Calculated properties

Task: estimate the HSE result for the oxygen vacancy with 2 added hydrogen atoms near the interface of Al2O3 on As-terminated GaAs(001) (1.8 Å from the upper As-terminated (001) face of GaAs, interface 1, into amorphous Al2O3) (remark: one site in one model; not checked against measurements).
Answer: binding energy (positive if bound) relative to 2 separate atoms of interstitial H 4.4 Å into the amorphous Al2O3 (Fermi level at the VBM of GaAs) 0.81 eV, binding energy (positive if bound) relative to 2 separate atoms of interstitial H 4.4 Å into the amorphous Al2O3 (Fermi level at mid-gap of GaAs) 0.25 eV and binding energy (positive if bound) relative to 2 separate atoms of interstitial H 4.4 Å into the amorphous Al2O3 (Fermi level at the CBM of GaAs) -1.00 eV